{"formula": "amorphous ZrO2 network", "case": "reaction Zr-O + NH3 → Zr-NH2 + H-O of one molecule with one Zr-O bond, attack on the Zr of an ZrO7 unit at one 2.03 Å bond chosen for a low saddle point, leaving O shared by 3 Zr at 106° and 110° to that bond", "xc": "PBE0-D3(BJ) on r²SCAN+rVV10 geometries", "remark": "barely checked against measurements; a learned potential made the glass; other bonds change too; probably about 0.2 eV too low, to judge by coupled cluster on molecules; the search is unsure in glasses with a metal; includes the molecule's move from another atom, where it may react more easily; the attacked bond doesn't fully break", "energy barrier relative to the most stable pre-reaction complex at the bond [eV]": 0.64}
{"formula": "aqueous conversion of [Bi(NH3)2(H2O)6]³⁺ (dodecahedral, singlet) to [Bi(NH3)2(H2O)5]³⁺ (pentagonal bipyramidal, singlet)", "case": "atom balance closed with H2O(liq)", "xc": "ωB97M-V/SMD//B3LYP-D4 with no outer waters", "remark": "not checked against measurements", "ΔG° at 25 °C [kJ/mol]": -2.9}